Computed values

When CrVTeBr$_{3}$ in C2/m is calculated with r2SCAN+U+rVV10, the magnetic moment is 1.0 μB/atom.
We ran r2SCAN+U on NaCo2MnO6 in P1 and found that its magnetic moment is 0.2 μB/atom.
We ran GGA-PBE on NH$_{4}$BH$_{4}$ in F$\bar{4}$3m and found that its calculated min. direct gap is 6.41 eV.
When SrTh$_{2}$GeSe$_{3}$ in Cc is calculated with r2SCAN+rVV10, the G-modulus is 40 GPa and the E is 101 GPa.
We ran GGA-PBE on Mn$_{2}$FePt intermetallic in P4/mmm and found that its magnetic moment is 0.4 μB/atom.
When half-Heusler TaCoSn in F$\bar{4}$3m is calculated with GGA-PBE, the formation enthalpy is -0.3 eV per atom.
We ran r2SCAN+U on magnesium chromium oxide (MgCrO$_{4}$) in I$\bar{4}$ and found that its magnetic moment is 0.0 μB/atom.
We ran the RPA on formation and cohesion (on PBEsol's orbitals) on half-Heusler YAuSn in F-43m (remark: from white Sn) and found that its E$_{f}$ (RPA) is -0.95 eV per atom.
We ran r²SCAN on barium uranium titanium oxide (Ba$_{2}$UTiO$_{6}$) in Fm$\bar{3}$m and found that its maximum on-site magnetic moment is 1.08 μ_B, its magnetic polarization J is 0.16 T, its abs((N_↑ − N_↓)/(N_↑ + N_↓)) at E$_{F}$ is 100 % and its energy of the lowest non-ferromagnetic order relative to the ferromagnetic state is 8 meV per magnetic atom.
We ran GGA-PBE on U$_{4}$Ga$_{7}$Al$_{6}$ intermetallic in Im$\bar{3}$m and found that its crystal density is 8.20 g/cm3, its crystal binding energy relative to isolated atoms is 3.95 eV per atom and its density of states at the Fermi energy is 0.91 per eV per atom.
We ran r2SCANh on LaBiO2Cl2 in P21/m and found that its calculated energy gap is 5.0 eV.
We ran r2SCAN+D4 on (SBrF$_{2}$)(AsF$_{6}$) in P1 and found that its magnetic moment is 0.0 μB/atom.